First-principles data

We ran DFT-r2SCAN on Sr2AgSi2 (space group C2/m) (remark: metallic, and in good metals electrons carry most of the heat) and found that its B/G is 1.64, its longitudinal speed of sound is 4.35 km s⁻¹, its sound velocity v_T (shear mode) is 2.53 km s⁻¹, its average elastic wave velocity v_m is 2.80 km s⁻¹, its Debye temperature is 281 K and its κ_min is 0.59 W m-1 K-1.